According to rev-vdW-DF2, a 3-atom Ti cluster on Si(111), with one CH3 on each top Si atom (lowest form found, unreacted with the surface) (remark: the same calculation in r2SCAN+rVV10 missed its lab check; rests on an intact structure that is metastable against reacting with the surface) has an energy per metal atom referenced to the bulk phase of the metal of 3.21 eV and a cohesive energy per atom of the adsorbed cluster, including its bonding to the surface, vs. free atoms (positive = bound) of 2.18 eV.
At the RPBE level, a 5-atom Pd cluster on TiN(111), with a full layer of NH in the places of the next N (lowest form found, unreacted with the surface) (remark: the same calculation in r2SCAN+rVV10 missed its lab check; a lower flat form between the capping groups may have been missed; this method wrongly makes the bulk metal magnetic; a cluster changed between flat and heaped in this method; an idealized termination) shows an energy per metal atom referenced to the bulk phase of the metal of 1.49 eV.
According to r2SCAN+rVV10, Ti4 on S-deficient monolayer MoS2 (freestanding, one S vacancy per 16 top S sites) (lowest form found, unreacted with the surface) (remark: this method missed its lab check; rests on an intact structure that is metastable against reacting with the surface; the flat form isn't level) has an energy per metal atom referenced to the bulk phase of the metal of 0.98 eV and a cohesive energy per atom of the adsorbed cluster, including its bonding to the surface, vs. free atoms (positive = bound) of 3.90 eV.
According to DFT-PBEsol, Mo_5 on clean monoclinic HfO2(-111) (lowest form found, unreacted with the surface) (remark: the same calculation in r2SCAN+rVV10 missed its lab check) has an energy per metal atom referenced to the bulk phase of the metal of 2.46 eV, a cohesive energy per atom of the adsorbed cluster, including its bonding to the surface, vs. free atoms (positive = bound) of 4.66 eV and an energy required to break up into separate 3- and 2-atom clusters on the surface of 3.23 eV.
At the DFT-PBEsol level, an Ir_2 cluster adsorbed on the α-cristobalite SiO2(101) surface at a coverage of 4.9 single silanols/nm² (lowest form found, unreacted with the surface) (remark: the same calculation in r2SCAN+rVV10 missed its lab check; rests on an intact structure that is metastable against reacting with the surface; a cluster changed between flat and heaped in this method; the flat form isn't level) shows an energy per metal atom referenced to the bulk phase of the metal of 4.98 eV and a cohesive energy per atom of the adsorbed cluster, including its bonding to the surface, vs. free atoms (positive = bound) of 3.39 eV.